Simulation summary

1. delafossite AgRhO2 (R-3m), (11-20) surface, 7.8 Å film: GGA-PBE workfunction 4.47 eV
2. SrAuSi3 (I4mm), neutral point defect Vac_Si (5-fold site), cell size N_atoms = 25: r²SCAN mean radial displacement of the defect's first coordination shell (positive outward) 0.220 Å, max. displacement of host atoms 0.268 Å
3. Fe2Ni (P-3m1): LDA (remark: doubtful) magnetization M 1.66 μB per atom
4. CoNiB2 (Pmn21): GGA-PBEsol density of states N(E) averaged over approximately E_F ± 0.2 eV 0.453 states/eV per atom, modulus of rigidity (Hill average) 139.6 GPa, Young's modulus E in the Hill approximation 363.2 GPa
5. Bi2Te3 (R-3m): optB88-vdW calculated energy band gap 0.24 eV [expt.: band gap 0.15 eV (tellurobismuthite)]
6. zincblende GaN (F-43m), (110) facet, 8.0 Å thick layer: PBE0@PBE calculated minimum direct band gap 3.333 eV [expt.: bulk GaN (zincblende, F-43m): band gap 3.3 eV (extrapolated to 0 K)]
7. PtNiAl2 (Pmn21): GGA-PBEsol formation energy from the elements -0.77 eV/atom
8. TiPtSi2, (010)-cut slab, ~9 Å thick, indexed on the ordered crystal's axes, outermost Si replaced by Al: GGA-PBE mean nearest-neighbour distance 2.447 Å, z_max − z_min of the atomic positions 9.226 Å, distance from a substituent to the closest unsubstituted atom of the slab 2.557 Å
9. PbSnS2 (C2/m), (100) facet, 14.4 Å thick layer: PET-OMat-S (machine-learned potential) surface energy per unit area 0.36 J m-2
10. Co3Cu2AgSn2 (Pmm2): GGA-PBEsol formation energy from the elements 0.10 eV/atom
11. calcite (CaCO3), point defect F_O, 1-in-24 replacement: r²SCAN total spin magnetic moment of the cell 1 Bohr magnetons, maximum local spin moment 0.274 Bohr magnetons
12. SnPbGe2 (Pmn21): GGA-PBEsol mean atomic volume 29.9 Å^3/atom
13. Ga3Al3P5As (Pmm2), point defect Sn_P (site 1 of 3), 1-in-10 replacement: GGA-PBE (remark: doubtful) total spin magnetic moment of the cell 0.313 Bohr magnetons, maximum local spin moment 0.058 Bohr magnetons
14. ordered Hf0.5Ti0.5Si2 (F222), neutral point defect O_i, cell size N_atoms = 36: GGA-PBEsol density of states N(E) averaged over approximately E_F ± 0.4 eV 0.324 states/eV per atom
15. NbSiC2 (P3m1): GGA-PBE density of states N(E) averaged over approximately E_F ± 0.2 eV 0.250 states/eV per atom, modulus of rigidity (Hill average) 74.61 GPa, Young's modulus E in the Hill approximation 198.4 GPa, c11 338.6 GPa, c12 100.6 GPa, c13 125.0 GPa
16. PtNiSi2 (Pmn21), (100) facet, 8.8 Å thick layer: WC density of states N(E) averaged over approximately E_F ± 0.2 eV 0.449 states/eV per atom